Computed values

tetragonal BiScO₂I₂ [P4mm] / DD-r2SCANH / calculated VBM–CBM gap: 3.4 eV
cubic cesium germanium bromide / TASK / calculated VBM–CBM gap: 1.1 eV
cubic RhScLiAs [F-43m] / r2SCAN / calculated VBM–CBM gap: 0.7 eV
cubic CoVSi [F-43m] / DD-RSH-CAM / calculated VBM–CBM gap: 1.3 eV
ZnIn6SnN8 [P-42m] / HSE06 / calculated VBM–CBM gap: 0.5 eV
orthorhombic PtPdCd₂Ca [Cmcm], on the lattice of CaMg2PdPt / HSE06 / calculated VBM–CBM gap: 0.0 eV
monoclinic InAgMgTe₃ [Cm] / HSE03 / calculated VBM–CBM gap: 1.0 eV
Ba3SrGa4Si4 [P-6m2] / MS-PBEl / calculated VBM–CBM gap: 0.0 eV